Simulation summary

Compound, Symmetry, Method, Remark, Formation energy [eV atom⁻¹], observed
Pb2SnSTe2, No. 164, PBEsol, -, -0.39, -
CaYS2, No. 123, r2SCAN, -, -2.38, -
Hf2Ta3VC4, No. 5, WC, doubtful: it includes the strain energy of another functional's geometry, -0.76, -
ordered Ga0.5Al1.5NAs, No. 156, HSE06, -, -0.43, -
La3TlZn2, P-3m1, LDA, doubtful: it includes the strain energy of another functional's geometry, -0.31, -
Zr2Ag3Ge, No. 25, LDA, -, -0.27, -
Rb2SrIn, No. 123, rev-vdW-DF2, -, 0.13, -
VHf2S3Se3, No. 156, PBEsol, doubtful: it includes the strain energy of another functional's geometry, -1.26, -
Pb3Sn2Se4Te, R3m, HSE06, -, -0.48, -
CoPt2Ni2, No. 107, rev-vdW-DF2, doubtful: it includes the strain energy of another functional's geometry, -0.05, -
Rh2Sb, P63/mmc, r2SCAN, -, -0.06, -
BeCd2Se3, No. 9, r2SCAN+D4, doubtful: it includes the strain energy of another functional's geometry, -0.79, -
Au2HgPbTe4, No. 121, r2SCAN, -, -0.10, -
In5SnBiSb2Te, P1, HSE06, -, -0.18, -
Zn5Cu3, No. 123, PET-OMAD-S (machine-learned potential), doubtful: it relaxed to a cell whose proportions differ from the given one's by over 8%, -0.09, -
AgCoS2, No. 12, HSE06, -, -0.45, -
ordered In0.25Ga0.75P0.75As0.25, No. 160, PBEsol, -, -0.30, -
PbSi3Ge4, Pm, PBEsol, -, 0.14, -
WTiSi2C4, No. 156, MACE-MPA-0 (machine-learned potential), -, -0.03, -
Mg3N2, R-3c, HSE06, doubtful: it includes the strain energy of another functional's geometry, -0.72, Mg3N2 (Ia-3): formation enthalpy = -115.2 kcal/mol (298 K)
Cd3SnS2Se2, No. 65, r2SCAN+SOC, -, -0.60, -
RuRh2Pd, No. 123, rev-vdW-DF2, -, 0.02, -
Cu2Ag, Cmcm, r2SCAN, -, 0.11, -
La2PtCu, No. 38, LDA, doubtful: it includes the strain energy of another functional's geometry, -0.61, -